DFT results

Compound, Space group, Case, Functional, Remark, Result
AlBSb2, R3m, "neutral Sb vacancy (next to 3 Al and 1 B), 28-atom cell", PBEsol, -, average DOS within approximately ±0.4 eV of the Fermi level 0.188 states/eV per atom
body-centered cubic tantalum metal, -, -, AM05, -, average DOS within approximately ±0.4 eV of the Fermi level 1.272 states/eV per atom
IrAgSi2, No. 31, -, LDA, -, average DOS within approximately ±0.4 eV of the Fermi level 0.348 states/eV per atom
TiTaNbC3, No. 156, "phosphorus dopant on a carbon site (next to 3 Ta and 3 Ti), 16.7% P", PW91, -, average DOS within approximately ±0.4 eV of the Fermi level 0.381 states/eV per atom
Hf3As2S3, No. 189, "neutral hafnium-site vacancy, 24-atom cell", r2SCAN+SOC, "doubtful: the average over energy may be far from the value at the Fermi level itself, and can even change the other way", average DOS within approximately ±0.4 eV of the Fermi level 0.103 states/eV per atom
ZrCl3 (zirconium(III) chloride), No. 193, "sulfur dopant on a chlorine site, 1 in 18", r2SCAN+D3(BJ), doubtful, average DOS within approximately ±0.4 eV of the Fermi level 0.099 states/eV per atom
ordered Ba0.25Sr0.75, No. 225, -, PBE, -, average DOS within approximately ±0.4 eV of the Fermi level 1.433 states/eV per atom; G_H 5.93 GPa; Young's modulus (Voigt–Reuss–Hill average) 15.10 GPa; mixing energy relative to Sr and Ba in the Im-3m structure 3.327 meV atom⁻¹; Poisson's ratio (Hill) 0.273
W2MoN3, No. 187, "selenium dopant on a nitrogen site (next to 6 W), under +2% of biaxial strain in the (0001) plane, 1 in 12", PBE, -, average DOS within approximately ±0.4 eV of the Fermi level 0.512 states/eV per atom
HfTaC2, No. 123, -, PBEsol, -, average DOS within approximately ±0.4 eV of the Fermi level 0.238 states/eV per atom
WHfO4, No. 47, -, optB86b-vdW, -, average DOS within approximately ±0.4 eV of the Fermi level 0.495 states/eV per atom
SnZnSeTe, No. 160, "indium dopant on a tin site, 1 in 7", PBEsol, -, average DOS within approximately ±0.4 eV of the Fermi level 0.252 states/eV per atom
TiMoS4, P-6m2, "neutral S-on-Mo antisite, 24-atom cell", PBE+D3(BJ), -, average DOS within approximately ±0.4 eV of the Fermi level 0.379 states/eV per atom